First-principles data

originally adsorbate-free Ge(100) with buckled dimer rows in p(2×2) order, with 3.1 Cl nm⁻² added by adsorption, reaction 1/2 Cl2(g) → Cl(surface), lateral cell area of 1.28 nm² by rev-vdW-DF2//r2SCAN+rVV10 (remark: r2SCAN+rVV10 missed its lab check on metals) => mean energy change of the reaction on going from zero to this coverage -2.00 eV, mean energy change of the reaction on going from 1.6 nm⁻² to this coverage -1.97 eV
initially bare Si0.5Ge0.5(100), with buckled dimers (p(2×2)), after adsorbing 4.9 F per nm², reaction HF(g) → F(surface) + 1/2 H2(g), 1.23 nm² cell by rev-vdW-DF2//r2SCAN+rVV10 (remark: r2SCAN+rVV10 missed its lab check on metals; a rebuilt layer, which a real surface needn't reach; one random arrangement of the alloy) => mean energy change of the reaction on going from zero to this coverage -1.55 eV
bare Cu(111) following sulfur adsorption, 4.6 × 10¹⁴ cm⁻² S added, reaction H2S(g) → S(surface) + H2(g), lateral cell area of 0.66 nm² by RPBE//r2SCAN+rVV10 (remark: r2SCAN+rVV10 missed its lab check) => mean energy change of the reaction on going from zero to this coverage -0.71 eV
Si(100)-(2×1):H (one H on each dimer atom) with 0.8 H per nm² replaced by Cl, reaction H(surface) + 1/2 Cl2(g) → Cl(surface) + 1/2 H2(g), lateral cell area of 1.18 nm² by RPBE//r2SCAN+rVV10 (remark: r2SCAN+rVV10 missed its lab check on metals) => mean energy change of the reaction on going from zero to this coverage -1.55 eV
initially bare cubic TaN(100), after replacing 1.3 N per nm² by O, reaction N(surface) + H2O(g) + 1/2 H2(g) → O(surface) + NH3(g), lateral cell area of 0.77 nm² by rev-vdW-DF2//r2SCAN+rVV10 (remark: not checked against measurements; a rebuilt layer, which a real surface needn't reach; r2SCAN+rVV10's magnetism here may be an artefact; the starting surface has a lower form) => mean energy change of the reaction on going from zero to this coverage -0.86 eV
OH-terminated amorphous InGaZnO4 (restructured, HCl uptake of 5.2 molecules nm⁻²), reaction HCl(g) → HCl(surface, split or whole), lateral cell area of 1.16 nm² by RPBE//r2SCAN+rVV10 (remark: not checked against measurements; a rebuilt layer, which a real surface needn't reach; one patch of a glass that a learned potential made) => mean energy change of the reaction on going from zero to this coverage -0.88 eV, mean energy change of the reaction on going from 3.4 nm⁻² to this coverage -0.80 eV
initially bare bixbyite In2O3(111) surface after replacement of 3.4 O/nm² with F (2 F per O replaced), reaction O(surface) + F2(g) → 2 F(surface) + 1/2 O2(g), lateral cell area of 1.78 nm² by rev-vdW-DF2//r2SCAN+rVV10 (remark: not checked against measurements; a rebuilt layer, which a real surface needn't reach) => mean energy change of the reaction on going from zero to this coverage -4.52 eV
hydroxylated rutile SnO2(110), with 4.7 terminal OH and 4.7 bridging OH per nm², after replacing 0.8 OH per nm² by Cl, reaction OH(surface) + 1/2 Cl2(g) → Cl(surface) + 1/2 O2(g) + 1/2 H2(g), lateral cell area of 1.29 nm² by r2SCAN+rVV10 (remark: not checked against measurements; sensitive to the slab's thickness) => mean energy change of the reaction on going from zero to this coverage 1.14 eV